First-principles data

compound & system & functional & remark & result \\
\hline
a-Si$_3$N$_4$ with 4.3 NH$_2$/nm² and 4.3 NH/nm² & reaction [C5H7O2]* + Mo(CO)6 → [C5H7O2]Mo(CO)5* + CO at a full inhibitor layer of acetylacetone (enol) (bound by Hacac + NH2* → C5H7O2* + NH3; 3.4 per nm²), less one molecule per cell,, lateral cell area: 1.16 nm² & ωB97M-V//r2SCAN+rVV10 & not checked against measurements; an unconfirmed saddle; its edge-sharing tetrahedra may be unusually reactive; one patch of a glass that a learned potential made; the slab has a lower form & ΔE$_{TS}$ (vs. separated reactants) 0.64 eV; activation energy from the adsorbed state 1.36 eV \\
bare platinum(111) & reaction MoCl5 → MoCl4* + Cl* at a full inhibitor layer of ethanol (bound by EtOH → C2H5O* + ½ H2; 4.2 per nm²), less one molecule per cell,, lateral cell area: 1.67 nm² & r2SCAN+rVV10 & not checked against measurements; from a constrained structure, not a true saddle; the inhibitors move aside, over an unknown barrier & ΔE$_{TS}$ (vs. separated reactants) -1.48 eV; activation energy from the adsorbed state 0.38 eV; ΔE$_{TS}$ = E$_{TS}$(with inhibitor) − E$_{TS}$(without inhibitor), best site on each surface 1.63 eV \\
TiN (100), bare & reaction MoCl5 → MoCl4* + Cl* at a full inhibitor layer of 1,2,4-triazole (bound by triazole → C2H2N3* + ½ H2; 5.6 per nm²), lateral cell area: 1.78 nm² & optB88-vdW//r2SCAN+rVV10 & not checked against measurements; its electronic state is in doubt & ΔE$_{TS}$ (vs. separated reactants) 0.43 eV; activation energy from the adsorbed state 1.87 eV; ΔE$_{TS}$ = E$_{TS}$(with inhibitor) − E$_{TS}$(without inhibitor), best site on each surface 5.50 eV; energy of the adsorbed products relative to the separated reactants -1.17 eV \\
SiO$_2$ (amorphous) & reaction Si-O + H2 → Si-H + H-O of one molecule with one Si-O bond, average of 3 typical bonds & r2SCAN+rVV10 & barely checked against measurements; a learned potential made the glass; probably about 0.2 eV too low, to judge by coupled cluster on molecules & barrier height ΔE‡ relative to the infinitely separated molecule and glass 2.64 eV; barrier to reaction from the molecule's energetically most favourable state beside the bond 2.74 eV \\